Simulation summary

r2SCAN run on W4Re [Fmmm] finished: density = 19.55 g/cm³, cohesive energy = 7.82 eV/atom, states at Fermi level = 0.64 per eV per atom
r2SCAN+rVV10 run on SnIrCa [Pnma, no. 62] finished: theoretical band gap = 0.00 eV
HSE06 run on AgTbSe2 [I4_1md, no. 109] (remark: 4f levels left out) finished: theoretical least direct gap = 2.44 eV, theoretical band gap with spin-orbit coupling = 1.42 eV
r2SCAN run on GaBe2Hf2(310) surface [P4/mbm, no. 127] finished: surface energy = 2.31 J/m2